As vacancy with added NH near the interface of Al2O3 on As-terminated In0.5Ga0.5As(001), 1.1 Å into the In0.5Ga0.5As from interface 1, the upper As-terminated (001) face of In0.5Ga0.5As against Al2O3; r2SCAN meta-GGA (remark: one site in one model; includes a wider rearrangement of the stack; not checked against measurements); binding energy (positive if bound) relative to a free NH radical, charge 0 before and after: 4.65 eV; binding energy (positive if bound) relative to a free NH radical, charge -1 before and after: 5.06 eV
O vacancy with added NH near the interface of amorphous Al2O3 on ZnO(11-20), 0.5 Å into the amorphous Al2O3 from interface 1; r2SCAN meta-GGA (remark: one site in one model; not checked against measurements); binding energy (positive if bound) relative to a free NH radical, charge 0 before and after: 6.15 eV